Computed values

compound  symmetry  case  functional  result
MnFePtCo5  Pmmm  -3.6% uniaxial strain along [001]  SevenNet-0 (machine-learned potential)  E_strained − E_unstrained 7.935 meV per atom; σ (uniaxial, tension positive) -6.310 GPa
BaCaTi2O6  P4/mmm, no. 123  +3% isotropic strain within the (110) plane  DFT-PBE  E_strained − E_unstrained 21.53 meV per atom; mean in-plane stress (negative in compression) 9.107 GPa